DFT results

crystal  functional  remark  electron barrier height [eV]  hole barrier height [eV]
Pd2B(010) [Pnnm]/BaSnO3(100) [Pm-3m] contact  r²SCAN+rVV10 with HSE06 band edges  this method failed a lab check: a barrier's change between two metals on one substrate  0.129  2.46
PtGe/SiGe(100) Schottky contact  r²SCAN with HSE06 band edges  -  0.894  0.140
Im-3m Nb(111) on R-3m RbYS2(0001)  r²SCAN+rVV10 with HSE06 band edges  this method failed a lab check: a barrier's change between two metals on one substrate  2.88  0.343
BaNbO3(100) [Pm-3m]/HfO2(111) [P21/c] contact  r²SCAN+rVV10 with HSE06 band edges  this method failed a lab check: a barrier's change between two metals on one substrate  1.03  4.64